## TiN(111) surface with every next-layer N site occupied by NH, reaction N-H* + WF6 → N-WF5* + HF (first ligand exchange), slab model with a 0.93 nm² lateral cell
r2SCAN+rVV10 results
TS distance between the H and F atoms that become bonded: 1.00 Å
TS distance between the W and N atoms that become bonded: 1.98 Å
d(N–H) at the TS (bond cleaved): 1.51 Å
d(W–F) at the TS (bond cleaved): 2.83 Å
lower-bound estimate of the transition structure's imaginary frequency: 80 1/cm